Relaxed structures from a DFT study of these cases:
- Mo(CO)6 adsorbed on a full inhibitor layer of trimethoxy(phenyl)silane (bound by SiPh(OMe)3 → SiC8H11O2* + CH3O*; 1.1 per nm²) on bare TiN(100)
- the reaction Mo(CO)6 → Mo(CO)5* + CO* at a full inhibitor layer of trimethoxy(phenyl)silane (bound by SiPh(OMe)3 → SiC8H11O2* + CH3O*; 1.1 per nm²) on bare TiN(100)
- the reaction [CH3O]* + Mo(CO)6 → [CH3O]Mo(CO)5* + CO at a full inhibitor layer of trimethoxy(phenyl)silane (bound by SiPh(OMe)3 → SiC8H11O2* + CH3O*; 1.1 per nm²) on bare TiN(100)
- Mo(CO)6 adsorbed on a full inhibitor layer of trimethoxy(phenyl)silane (bound by SiPh(OMe)3 → SiC8H11O2* + CH3O*; 1.1 per nm²), less one molecule per cell, on bare TiN(100)
- the reaction Mo(CO)6 → Mo(CO)5* + CO* at a full inhibitor layer of trimethoxy(phenyl)silane (bound by SiPh(OMe)3 → SiC8H11O2* + CH3O*; 1.1 per nm²), less one molecule per cell, on bare TiN(100)

They can include metastable forms and reference structures, such as a clean host or a free molecule. Learned potentials proposed many of the starting structures, and made any amorphous part.

A slab (C24H28MoN80O12Si2Ti80), relaxed in r2SCAN+rVV10 with the first 80 atoms held:
227
Lattice="13.3585 0 0 0 13.3585 0 0 0 27.5" pbc="T T F"
N 0 0 6
N 6.679 0 6
Ti 4.676 0.668 6
Ti 11.355 0.668 6
N 2.672 1.336 6
N 9.351 1.336 6
Ti 0.668 2.004 6
Ti 7.347 2.004 6
N 5.343 2.672 6
N 12.023 2.672 6
Ti 3.34 3.34 6
Ti 10.019 3.34 6
N 1.336 4.008 6
N 8.015 4.008 6
Ti 6.011 4.676 6
Ti 12.691 4.676 6
N 4.008 5.343 6
N 10.687 5.343 6
Ti 2.004 6.011 6
Ti 8.683 6.011 6
N 0 6.679 6
N 6.679 6.679 6
Ti 4.676 7.347 6
Ti 11.355 7.347 6
N 2.672 8.015 6
N 9.351 8.015 6
Ti 0.668 8.683 6
Ti 7.347 8.683 6
N 5.343 9.351 6
N 12.023 9.351 6
Ti 3.34 10.019 6
Ti 10.019 10.019 6
N 1.336 10.687 6
N 8.015 10.687 6
Ti 6.011 11.355 6
Ti 12.691 11.355 6
N 4.008 12.023 6
N 10.687 12.023 6
Ti 2.004 12.691 6
Ti 8.683 12.691 6
Ti 0 0 8.112
Ti 6.679 0 8.112
N 4.676 0.668 8.112
N 11.355 0.668 8.112
Ti 2.672 1.336 8.112
Ti 9.351 1.336 8.112
N 0.668 2.004 8.112
N 7.347 2.004 8.112
Ti 5.343 2.672 8.112
Ti 12.023 2.672 8.112
N 3.34 3.34 8.112
N 10.019 3.34 8.112
Ti 1.336 4.008 8.112
Ti 8.015 4.008 8.112
N 6.011 4.676 8.112
N 12.691 4.676 8.112
Ti 4.008 5.343 8.112
Ti 10.687 5.343 8.112
N 2.004 6.011 8.112
N 8.683 6.011 8.112
Ti 0 6.679 8.112
Ti 6.679 6.679 8.112
N 4.676 7.347 8.112
N 11.355 7.347 8.112
Ti 2.672 8.015 8.112
Ti 9.351 8.015 8.112
N 0.668 8.683 8.112
N 7.347 8.683 8.112
Ti 5.343 9.351 8.112
Ti 12.023 9.351 8.112
N 3.34 10.019 8.112
N 10.019 10.019 8.112
Ti 1.336 10.687 8.112
Ti 8.015 10.687 8.112
N 6.011 11.355 8.112
N 12.691 11.355 8.112
Ti 4.008 12.023 8.112
Ti 10.687 12.023 8.112
N 2.004 12.691 8.112
N 8.683 12.691 8.112
N 6.681 0.004 10.236
Ti 4.662 0.64 10.206
Ti 11.346 0.668 10.236
N 2.675 1.34 10.235
N 9.348 1.338 10.239
Ti 0.663 1.989 10.214
Ti 7.36 2.025 10.22
N 5.342 2.665 10.237
N 12.016 2.674 10.244
Ti 9.991 3.331 10.221
Ti 3.345 3.356 10.23
N 1.336 4.006 10.232
Ti 6.028 4.681 10.216
Ti 12.696 4.683 10.224
N 4.015 5.342 10.243
N 10.687 5.342 10.233
Ti 2.013 6.022 10.224
Ti 8.678 5.997 10.22
N 6.676 6.683 10.241
N 13.356 6.678 10.228
Ti 4.662 7.342 10.233
Ti 11.347 7.352 10.215
N 2.675 8.022 10.237
N 9.355 8.009 10.237
Ti 0.679 8.66 10.227
Ti 7.36 8.674 10.227
N 5.346 9.345 10.236
N 12.028 9.349 10.235
Ti 3.351 10.032 10.22
Ti 10.021 10.018 10.228
N 1.33 10.686 10.236
N 8.01 10.692 10.237
Ti 5.982 11.36 10.214
Ti 12.672 11.373 10.223
N 10.685 12.021 10.232
Ti 2.027 12.687 10.208
Ti 8.704 12.702 10.232
N 0.003 13.356 10.238
N 8.012 4.011 10.263
N 4.006 12.021 10.262
Ti 2.679 1.364 12.228
Ti 5.376 2.663 12.22
Ti 12.075 2.761 12.228
Ti 1.331 4 12.219
Ti 10.661 5.351 12.218
Ti 6.782 6.654 12.226
Ti 12.057 9.332 12.221
Ti 5.394 9.455 12.222
Ti 1.33 10.698 12.214
Ti 8.016 10.681 12.217
Ti 0.097 13.342 12.233
Ti 6.659 13.322 12.218
N 4.675 0.678 12.34
Ti 9.22 1.405 12.275
N 10.031 3.348 12.33
N 6.008 4.683 12.332
Ti 3.969 5.216 12.281
N 2.01 6.002 12.344
N 8.694 6.022 12.344
Ti 13.353 6.638 12.273
Ti 2.54 8.063 12.272
Ti 9.362 8.057 12.292
N 3.34 10.02 12.348
Ti 10.659 11.886 12.272
N 0.666 2.005 12.37
N 7.316 1.997 12.377
N 3.34 3.319 12.406
N 12.684 4.669 12.378
N 11.361 7.34 12.351
N 0.651 8.693 12.387
N 7.343 8.686 12.375
N 10.025 10.005 12.392
N 6.024 11.363 12.362
N 12.702 11.355 12.364
N 1.997 12.696 12.36
N 8.672 12.689 12.367
Ti 7.999 4.024 12.531
Ti 3.968 12.036 12.508
N 11.36 0.676 12.609
N 4.704 7.369 12.606
Si 11.046 0.511 14.27
Si 4.39 7.256 14.269
O 8.086 4.085 14.409
O 4.061 12.079 14.417
O 9.633 1.336 14.513
O 4.148 5.625 14.503
O 0.055 6.593 14.543
O 2.901 7.971 14.49
O 10.777 12.237 14.485
O 9.556 8.004 14.613
H 10.048 4.684 14.751
H 0.183 12.605 14.922
H 6.02 12.575 14.866
H 5.161 10.018 14.962
H 4.829 0.511 15.116
H 2.839 9.97 15.07
H 8.865 11.715 15.089
C 9.057 4.597 15.247
C 4.975 12.778 15.185
C 0.245 0.265 15.301
C 12.461 1.082 15.297
H 2.243 5.359 15.28
H 8.02 2.145 15.45
H 3.362 3.979 15.409
C 12.799 7.001 15.441
C 5.625 7.943 15.449
H 1.4 8.975 15.436
C 2.489 8.991 15.41
H 10.148 10.538 15.428
C 9.903 11.598 15.414
H 8.068 0.363 15.469
C 3.274 5.061 15.484
C 10.237 7.909 15.548
C 5.787 9.337 15.542
C 8.662 1.274 15.565
H 8.791 5.598 15.615
H 2.326 0.079 15.779
C 1.455 0.726 15.807
C 12.56 2.379 15.817
H 11.693 3.034 15.812
H 9.208 3.948 16.122
H 6.336 6.037 16.164
C 6.431 7.116 16.244
H 4.901 12.491 16.245
C 1.527 2.009 16.341
C 0.405 2.834 16.348
H 2.884 8.78 16.405
C 6.721 9.879 16.416
H 10.033 12.015 16.416
H 9.162 1.289 16.537
H 3.566 5.389 16.485
O 12.789 10.684 16.529
H 6.825 10.955 16.492
C 12.381 9.62 16.655
H 2.46 2.361 16.767
H 0.464 3.832 16.771
Mo 11.716 7.71 16.984
C 7.354 7.665 17.128
C 7.495 9.046 17.216
C 11.143 5.812 17.534
H 7.962 7.017 17.749
O 10.885 4.768 17.933
H 8.2 9.475 17.916
C 13.341 7.462 18.2
C 10.621 8.398 18.601
O 0.921 7.305 18.841
O 10.067 8.74 19.546

A slab (C24H28MoN80O12Si2Ti80), relaxed in r2SCAN+rVV10 with the first 80 atoms held:
227
Lattice="13.3585 0 0 0 13.3585 0 0 0 27.5" pbc="T T F"
N 0 0 6
N 6.679 0 6
Ti 4.676 0.668 6
Ti 11.355 0.668 6
N 2.672 1.336 6
N 9.351 1.336 6
Ti 0.668 2.004 6
Ti 7.347 2.004 6
N 5.343 2.672 6
N 12.023 2.672 6
Ti 3.34 3.34 6
Ti 10.019 3.34 6
N 1.336 4.008 6
N 8.015 4.008 6
Ti 6.011 4.676 6
Ti 12.691 4.676 6
N 4.008 5.343 6
N 10.687 5.343 6
Ti 2.004 6.011 6
Ti 8.683 6.011 6
N 0 6.679 6
N 6.679 6.679 6
Ti 4.676 7.347 6
Ti 11.355 7.347 6
N 2.672 8.015 6
N 9.351 8.015 6
Ti 0.668 8.683 6
Ti 7.347 8.683 6
N 5.343 9.351 6
N 12.023 9.351 6
Ti 3.34 10.019 6
Ti 10.019 10.019 6
N 1.336 10.687 6
N 8.015 10.687 6
Ti 6.011 11.355 6
Ti 12.691 11.355 6
N 4.008 12.023 6
N 10.687 12.023 6
Ti 2.004 12.691 6
Ti 8.683 12.691 6
Ti 0 0 8.112
Ti 6.679 0 8.112
N 4.676 0.668 8.112
N 11.355 0.668 8.112
Ti 2.672 1.336 8.112
Ti 9.351 1.336 8.112
N 0.668 2.004 8.112
N 7.347 2.004 8.112
Ti 5.343 2.672 8.112
Ti 12.023 2.672 8.112
N 3.34 3.34 8.112
N 10.019 3.34 8.112
Ti 1.336 4.008 8.112
Ti 8.015 4.008 8.112
N 6.011 4.676 8.112
N 12.691 4.676 8.112
Ti 4.008 5.343 8.112
Ti 10.687 5.343 8.112
N 2.004 6.011 8.112
N 8.683 6.011 8.112
Ti 0 6.679 8.112
Ti 6.679 6.679 8.112
N 4.676 7.347 8.112
N 11.355 7.347 8.112
Ti 2.672 8.015 8.112
Ti 9.351 8.015 8.112
N 0.668 8.683 8.112
N 7.347 8.683 8.112
Ti 5.343 9.351 8.112
Ti 12.023 9.351 8.112
N 3.34 10.019 8.112
N 10.019 10.019 8.112
Ti 1.336 10.687 8.112
Ti 8.015 10.687 8.112
N 6.011 11.355 8.112
N 12.691 11.355 8.112
Ti 4.008 12.023 8.112
Ti 10.687 12.023 8.112
N 2.004 12.691 8.112
N 8.683 12.691 8.112
N 6.681 0.005 10.236
Ti 4.662 0.64 10.206
Ti 11.347 0.666 10.24
N 2.675 1.34 10.235
N 9.348 1.338 10.241
Ti 0.663 1.987 10.214
Ti 7.36 2.025 10.222
N 5.342 2.665 10.237
N 12.016 2.673 10.244
Ti 9.991 3.331 10.223
Ti 3.345 3.356 10.23
N 1.336 4.005 10.232
Ti 6.027 4.681 10.215
Ti 12.696 4.683 10.224
N 4.014 5.342 10.243
N 10.687 5.341 10.232
Ti 2.012 6.021 10.225
Ti 8.678 5.996 10.217
N 6.677 6.683 10.24
N 13.356 6.678 10.228
Ti 4.662 7.342 10.232
Ti 11.348 7.351 10.216
N 2.675 8.022 10.237
N 9.355 8.009 10.238
Ti 0.679 8.659 10.227
Ti 7.359 8.675 10.226
N 5.346 9.345 10.236
N 12.028 9.349 10.235
Ti 3.352 10.032 10.219
Ti 10.021 10.019 10.227
N 1.33 10.686 10.236
N 8.01 10.692 10.236
Ti 5.983 11.36 10.213
Ti 12.673 11.374 10.223
N 10.685 12.021 10.231
Ti 2.026 12.687 10.21
Ti 8.704 12.702 10.232
N 0.003 13.356 10.238
N 8.012 4.011 10.263
N 4.006 12.021 10.261
Ti 2.679 1.363 12.23
Ti 5.376 2.663 12.221
Ti 12.075 2.761 12.228
Ti 1.331 3.999 12.22
Ti 10.661 5.351 12.218
Ti 6.783 6.654 12.224
Ti 12.057 9.332 12.222
Ti 5.394 9.454 12.22
Ti 1.331 10.697 12.214
Ti 8.016 10.68 12.216
Ti 0.098 13.341 12.237
Ti 6.66 13.322 12.218
N 4.676 0.678 12.341
Ti 9.222 1.405 12.277
N 10.031 3.347 12.334
N 6.008 4.683 12.331
Ti 3.968 5.216 12.282
N 2.01 6.002 12.345
N 8.694 6.023 12.335
Ti 13.354 6.637 12.274
Ti 2.541 8.063 12.272
Ti 9.361 8.057 12.288
N 3.341 10.02 12.347
Ti 10.658 11.885 12.27
N 0.666 2.005 12.368
N 7.317 1.998 12.382
N 3.34 3.319 12.406
N 12.684 4.668 12.379
N 11.359 7.34 12.353
N 0.651 8.693 12.387
N 7.343 8.686 12.374
N 10.025 10.003 12.392
N 6.026 11.362 12.359
N 12.702 11.353 12.363
N 2 12.694 12.36
N 8.672 12.689 12.366
Ti 7.997 4.026 12.525
Ti 3.971 12.035 12.504
N 11.357 0.674 12.607
N 4.704 7.369 12.604
Si 11.055 0.498 14.269
Si 4.393 7.257 14.268
O 8.085 4.141 14.407
O 4.076 12.069 14.416
O 9.649 1.331 14.526
O 4.143 5.626 14.505
O 0.043 6.599 14.537
O 2.905 7.974 14.489
O 10.77 12.226 14.482
O 9.527 7.997 14.632
H 9.775 5.316 14.673
H 0.121 12.489 14.887
H 6.039 12.554 14.862
H 5.174 10.014 14.974
H 4.857 0.501 15.103
H 2.859 9.969 15.086
H 8.838 11.752 15.06
C 0.251 0.151 15.243
C 9.124 4.587 15.199
C 4.996 12.768 15.18
C 12.509 1.024 15.267
H 2.235 5.442 15.299
H 3.278 3.999 15.373
C 12.786 6.995 15.441
C 5.632 7.936 15.448
H 1.399 8.991 15.416
C 2.489 8.992 15.41
H 10.084 10.535 15.4
C 9.868 11.601 15.395
H 8.083 0.408 15.53
H 8.074 2.19 15.488
H 9.771 3.762 15.528
C 3.251 5.082 15.48
C 8.7 1.306 15.6
C 10.209 7.878 15.563
C 5.796 9.328 15.552
H 2.343 13.231 15.62
C 1.505 0.559 15.684
C 12.696 2.322 15.76
H 11.866 3.022 15.779
H 8.749 5.103 16.095
H 6.34 6.023 16.147
C 1.664 1.846 16.188
C 0.583 2.724 16.232
C 6.435 7.101 16.238
H 4.921 12.488 16.241
H 2.862 8.767 16.411
C 6.727 9.863 16.433
H 9.999 12.004 16.402
H 3.572 5.365 16.486
H 6.834 10.938 16.518
H 9.221 1.325 16.56
H 2.634 2.159 16.559
H 0.708 3.724 16.634
O 12.719 10.66 16.56
C 12.324 9.59 16.684
Mo 11.692 7.667 16.991
C 7.353 7.642 17.131
C 7.495 9.022 17.232
C 11.172 5.739 17.502
H 7.958 6.989 17.75
O 10.959 4.674 17.868
H 8.198 9.445 17.939
C 13.32 7.428 18.206
C 10.581 8.296 18.623
O 0.899 7.276 18.848
O 10.016 8.605 19.573

A slab (C24H28MoN80O12Si2Ti80), relaxed in r2SCAN+rVV10 with the first 80 atoms held:
227
Lattice="13.3585 0 0 0 13.3585 0 0 0 27.5" pbc="T T F"
N 0 0 6
N 6.679 0 6
Ti 4.676 0.668 6
Ti 11.355 0.668 6
N 2.672 1.336 6
N 9.351 1.336 6
Ti 0.668 2.004 6
Ti 7.347 2.004 6
N 5.343 2.672 6
N 12.023 2.672 6
Ti 3.34 3.34 6
Ti 10.019 3.34 6
N 1.336 4.008 6
N 8.015 4.008 6
Ti 6.011 4.676 6
Ti 12.691 4.676 6
N 4.008 5.343 6
N 10.687 5.343 6
Ti 2.004 6.011 6
Ti 8.683 6.011 6
N 0 6.679 6
N 6.679 6.679 6
Ti 4.676 7.347 6
Ti 11.355 7.347 6
N 2.672 8.015 6
N 9.351 8.015 6
Ti 0.668 8.683 6
Ti 7.347 8.683 6
N 5.343 9.351 6
N 12.023 9.351 6
Ti 3.34 10.019 6
Ti 10.019 10.019 6
N 1.336 10.687 6
N 8.015 10.687 6
Ti 6.011 11.355 6
Ti 12.691 11.355 6
N 4.008 12.023 6
N 10.687 12.023 6
Ti 2.004 12.691 6
Ti 8.683 12.691 6
Ti 0 0 8.112
Ti 6.679 0 8.112
N 4.676 0.668 8.112
N 11.355 0.668 8.112
Ti 2.672 1.336 8.112
Ti 9.351 1.336 8.112
N 0.668 2.004 8.112
N 7.347 2.004 8.112
Ti 5.343 2.672 8.112
Ti 12.023 2.672 8.112
N 3.34 3.34 8.112
N 10.019 3.34 8.112
Ti 1.336 4.008 8.112
Ti 8.015 4.008 8.112
N 6.011 4.676 8.112
N 12.691 4.676 8.112
Ti 4.008 5.343 8.112
Ti 10.687 5.343 8.112
N 2.004 6.011 8.112
N 8.683 6.011 8.112
Ti 0 6.679 8.112
Ti 6.679 6.679 8.112
N 4.676 7.347 8.112
N 11.355 7.347 8.112
Ti 2.672 8.015 8.112
Ti 9.351 8.015 8.112
N 0.668 8.683 8.112
N 7.347 8.683 8.112
Ti 5.343 9.351 8.112
Ti 12.023 9.351 8.112
N 3.34 10.019 8.112
N 10.019 10.019 8.112
Ti 1.336 10.687 8.112
Ti 8.015 10.687 8.112
N 6.011 11.355 8.112
N 12.691 11.355 8.112
Ti 4.008 12.023 8.112
Ti 10.687 12.023 8.112
N 2.004 12.691 8.112
N 8.683 12.691 8.112
N 6.679 0.005 10.233
Ti 4.662 0.638 10.207
N 2.676 1.333 10.236
N 9.35 1.339 10.248
Ti 0.672 1.997 10.208
Ti 7.364 2.027 10.218
N 5.343 2.663 10.231
N 12.017 2.669 10.237
Ti 9.997 3.339 10.226
Ti 3.348 3.356 10.228
N 1.335 4.01 10.233
Ti 6.025 4.681 10.214
Ti 12.678 4.671 10.224
N 4.017 5.345 10.238
N 10.69 5.343 10.243
Ti 2.022 6.019 10.227
Ti 8.694 5.988 10.225
N -0.001 6.678 10.241
N 6.684 6.68 10.233
Ti 4.67 7.342 10.229
Ti 11.345 7.359 10.214
N 9.35 8.008 10.228
Ti 0.653 8.693 10.226
Ti 7.359 8.676 10.209
N 5.34 9.348 10.229
Ti 3.329 10.036 10.233
Ti 10.049 10.012 10.227
N 8.015 10.691 10.233
Ti 12.677 11.346 10.233
Ti 5.976 11.362 10.207
N 10.687 12.02 10.241
Ti 2.017 12.667 10.225
Ti 8.697 12.702 10.228
N 0.005 13.354 10.241
Ti 11.351 0.67 10.259
N 8.014 4.01 10.264
N 2.668 8.025 10.254
N 12.027 9.352 10.252
N 1.327 10.686 10.258
N 4.002 12.021 10.267
Ti 2.684 1.361 12.231
Ti 5.373 2.662 12.214
Ti 12.082 2.765 12.225
Ti 1.338 4.001 12.221
Ti 13.354 6.633 12.235
Ti 6.784 6.655 12.216
Ti 5.391 9.455 12.207
Ti 8.013 10.681 12.207
Ti 6.662 13.32 12.215
Ti 0.104 13.35 12.237
N 4.68 0.679 12.341
Ti 9.228 1.407 12.283
N 10.028 3.345 12.345
N 6.008 4.684 12.305
Ti 3.965 5.22 12.277
Ti 10.66 5.342 12.286
N 11.343 7.324 12.307
Ti 2.564 8.069 12.292
Ti 9.343 8.057 12.268
N 0.68 8.632 12.303
N 7.333 8.691 12.331
Ti 1.322 10.704 12.337
N 6.028 11.361 12.347
N 12.68 11.396 12.284
Ti 10.642 11.89 12.277
N 0.671 2.009 12.356
N 7.32 1.995 12.353
N 3.343 3.318 12.403
N 12.704 4.675 12.371
N 2.007 6.008 12.369
N 8.686 6.015 12.357
Ti 12.058 9.303 12.433
N 3.345 10.018 12.36
N 10.006 10.004 12.378
N 2.005 12.697 12.376
N 8.672 12.691 12.366
Ti 7.998 4.026 12.545
Ti 3.974 12.031 12.525
N 11.361 0.675 12.565
N 4.719 7.364 12.577
Si 11.143 0.514 14.244
Si 4.49 7.233 14.26
C 13.042 9.635 14.293
O 7.778 3.949 14.405
O 4.144 12.06 14.413
O 4.192 5.603 14.461
O 9.193 8.185 14.535
O 0.663 10.349 14.465
O 10.784 12.259 14.487
O 9.778 1.362 14.596
O 11 5.478 14.624
O 3.062 8.01 14.578
H 5.76 3.789 14.795
H 6.113 12.566 14.821
H 6.689 2.269 14.92
H 5.504 9.925 14.998
H 0.186 12.442 14.984
C 6.73 3.358 15.096
C 11.532 6.413 15.095
C 10.206 8.369 15.098
H 8.785 12.241 15.053
H 4.902 0.458 15.194
C 12.631 1.035 15.187
H 2.278 5.381 15.215
H 3.221 9.988 15.223
C 5.075 12.728 15.188
C 0.337 0.125 15.254
H 3.37 3.978 15.371
C 3.297 5.062 15.437
C 5.827 7.808 15.394
H 9.73 10.764 15.404
C 9.748 11.852 15.395
H 12.046 3.095 15.524
C 12.85 2.365 15.577
C 2.908 9.017 15.61
C 6.076 9.183 15.557
C 1.596 0.53 15.689
H 2.409 13.17 15.702
H 9.279 2.935 15.821
C 9.417 1.858 15.895
H 1.86 9.056 15.874
C 0.739 2.761 16.045
H 6.412 5.837 16.036
Mo 11.979 8.161 15.965
C 1.789 1.845 16.095
H 8.484 1.386 16.204
H 6.834 3.51 16.18
C 6.569 6.902 16.162
H 5.049 12.372 16.228
H 0.887 3.782 16.381
H 3.574 5.401 16.437
H 9.969 12.215 16.401
H 2.759 2.152 16.47
H 3.503 8.737 16.48
C 7.012 9.629 16.479
H 10.2 1.618 16.618
H 7.174 10.693 16.608
C 0.37 7.344 16.666
C 12.216 10.056 16.745
O 1.231 6.726 17.116
C 7.508 7.351 17.085
O 12.347 11.119 17.157
C 7.721 8.713 17.252
C 11.139 7.535 17.633
H 8.076 6.639 17.672
H 8.448 9.059 17.978
O 10.638 7.199 18.617

A slab (C24H28MoN80O12Si2Ti80), relaxed in r2SCAN+rVV10 with the first 80 atoms held:
227
Lattice="13.3585 0 0 0 13.3585 0 0 0 27.5" pbc="T T F"
N 0 0 6
N 6.679 0 6
Ti 4.676 0.668 6
Ti 11.355 0.668 6
N 2.672 1.336 6
N 9.351 1.336 6
Ti 0.668 2.004 6
Ti 7.347 2.004 6
N 5.343 2.672 6
N 12.023 2.672 6
Ti 3.34 3.34 6
Ti 10.019 3.34 6
N 1.336 4.008 6
N 8.015 4.008 6
Ti 6.011 4.676 6
Ti 12.691 4.676 6
N 4.008 5.343 6
N 10.687 5.343 6
Ti 2.004 6.011 6
Ti 8.683 6.011 6
N 0 6.679 6
N 6.679 6.679 6
Ti 4.676 7.347 6
Ti 11.355 7.347 6
N 2.672 8.015 6
N 9.351 8.015 6
Ti 0.668 8.683 6
Ti 7.347 8.683 6
N 5.343 9.351 6
N 12.023 9.351 6
Ti 3.34 10.019 6
Ti 10.019 10.019 6
N 1.336 10.687 6
N 8.015 10.687 6
Ti 6.011 11.355 6
Ti 12.691 11.355 6
N 4.008 12.023 6
N 10.687 12.023 6
Ti 2.004 12.691 6
Ti 8.683 12.691 6
Ti 0 0 8.112
Ti 6.679 0 8.112
N 4.676 0.668 8.112
N 11.355 0.668 8.112
Ti 2.672 1.336 8.112
Ti 9.351 1.336 8.112
N 0.668 2.004 8.112
N 7.347 2.004 8.112
Ti 5.343 2.672 8.112
Ti 12.023 2.672 8.112
N 3.34 3.34 8.112
N 10.019 3.34 8.112
Ti 1.336 4.008 8.112
Ti 8.015 4.008 8.112
N 6.011 4.676 8.112
N 12.691 4.676 8.112
Ti 4.008 5.343 8.112
Ti 10.687 5.343 8.112
N 2.004 6.011 8.112
N 8.683 6.011 8.112
Ti 0 6.679 8.112
Ti 6.679 6.679 8.112
N 4.676 7.347 8.112
N 11.355 7.347 8.112
Ti 2.672 8.015 8.112
Ti 9.351 8.015 8.112
N 0.668 8.683 8.112
N 7.347 8.683 8.112
Ti 5.343 9.351 8.112
Ti 12.023 9.351 8.112
N 3.34 10.019 8.112
N 10.019 10.019 8.112
Ti 1.336 10.687 8.112
Ti 8.015 10.687 8.112
N 6.011 11.355 8.112
N 12.691 11.355 8.112
Ti 4.008 12.023 8.112
Ti 10.687 12.023 8.112
N 2.004 12.691 8.112
N 8.683 12.691 8.112
N 6.686 0.005 10.233
Ti 4.668 0.64 10.203
Ti 11.352 0.68 10.225
N 2.673 1.342 10.234
Ti 0.649 2.002 10.219
Ti 7.372 2.029 10.221
N 5.348 2.663 10.231
Ti 10.009 3.339 10.245
Ti 3.352 3.354 10.229
N 1.331 4.01 10.232
Ti 6.028 4.679 10.215
Ti 12.662 4.674 10.234
N 4.015 5.343 10.241
Ti 2.011 6.023 10.217
Ti 8.699 5.985 10.228
N 6.684 6.68 10.24
N 13.353 6.677 10.242
Ti 4.665 7.34 10.217
Ti 11.35 7.36 10.243
N 2.669 8.025 10.236
N 9.354 8.006 10.246
Ti 0.653 8.675 10.236
Ti 7.361 8.674 10.216
N 5.346 9.342 10.232
N 12.025 9.346 10.205
Ti 3.353 10.031 10.215
Ti 10.048 10.006 10.23
N 1.331 10.688 10.236
N 8.014 10.688 10.232
Ti 12.665 11.349 10.236
Ti 5.976 11.36 10.206
N 10.689 12.026 10.231
Ti 2.028 12.689 10.204
Ti 8.704 12.698 10.222
N 0.003 13.356 10.245
N 9.356 1.337 10.263
N 12.013 2.672 10.253
N 8.018 4.01 10.269
N 10.688 5.345 10.267
N 4.005 12.023 10.258
Ti 2.684 1.363 12.223
Ti 5.375 2.658 12.218
Ti 1.339 4.002 12.214
Ti 6.777 6.654 12.221
Ti 5.392 9.452 12.219
Ti 1.348 10.702 12.21
Ti 8.011 10.68 12.207
Ti 0.096 13.34 12.239
Ti 6.664 13.317 12.211
N 4.681 0.677 12.341
Ti 9.244 1.386 12.313
N 7.331 1.984 12.344
Ti 12.084 2.76 12.323
N 9.999 3.342 12.325
N 6.004 4.685 12.303
N 12.709 4.688 12.333
Ti 3.961 5.222 12.281
N 2.015 6.005 12.331
Ti 0.008 6.644 12.292
N 11.355 7.338 12.332
Ti 2.551 8.066 12.271
Ti 9.348 8.066 12.318
N 7.336 8.689 12.347
Ti 12.066 9.336 12.322
N 3.345 10.023 12.339
N 12.712 11.376 12.331
Ti 10.637 11.896 12.271
N 8.669 12.685 12.346
N 0.68 2.007 12.372
N 3.345 3.32 12.4
Ti 10.647 5.37 12.366
N 8.675 6.01 12.357
N 0.683 8.691 12.357
N 9.998 10.013 12.354
N 6.026 11.361 12.35
N 2.003 12.698 12.354
Ti 3.976 12.036 12.512
Ti 7.997 4.01 12.587
N 4.711 7.362 12.615
N 11.397 0.646 12.697
Si 4.381 7.25 14.283
Si 11.102 0.387 14.365
O 11.918 3.016 14.423
O 7.667 3.858 14.411
O 4.077 12.052 14.401
O 10.687 12.109 14.411
O 4.096 5.621 14.501
O 2.908 7.996 14.46
O 9.324 8.025 14.497
C 12.154 9.47 14.473
O 9.687 1.201 14.601
O 0.155 6.701 14.559
H 0.054 12.181 14.606
H 6.325 2.307 14.684
H 5.649 3.962 14.803
H 5.128 10 14.898
H 5.93 12.829 14.91
C 6.529 3.343 15.022
C 11.437 3.971 14.979
C 12.52 6.321 15.074
C 9.859 7.132 15.083
H 2.649 9.952 15.084
H 9.634 10.487 15.095
H 8.751 12.037 15.148
H 4.541 0.535 15.218
C 4.864 12.841 15.224
H 2.184 5.46 15.304
C 9.72 11.553 15.305
H 3.213 4.001 15.392
C 2.447 8.938 15.44
C 0.175 12.962 15.356
C 3.193 5.087 15.485
C 5.611 7.945 15.455
C 5.771 9.342 15.488
C 12.484 0.505 15.595
H 1.38 8.776 15.574
O 12.266 9.611 15.599
H 8.032 1.009 15.817
Mo 10.848 5.624 15.824
H 2.179 12.353 15.823
C 9.032 1.445 15.852
H 8.96 2.519 15.994
H 6.653 3.302 16.111
C 1.365 13.024 16.074
H 6.328 6.072 16.26
C 6.42 7.154 16.281
C 6.721 9.922 16.319
H 6.829 11 16.341
H 10.047 11.692 16.339
H 4.831 12.478 16.261
H 2.968 8.778 16.385
H 3.524 5.374 16.486
C 12.639 1.435 16.629
H 9.596 0.992 16.671
H 11.865 2.165 16.836
C 9.153 4.894 16.751
C 1.498 0.602 17.091
C 7.353 7.741 17.128
C 7.506 9.122 17.142
C 0.447 1.47 17.379
O 8.257 4.544 17.387
H 2.417 0.653 17.664
C 11.496 6.036 17.688
H 7.969 7.124 17.767
H 8.243 9.573 17.797
H 0.544 2.194 18.179
O 11.94 6.288 18.723
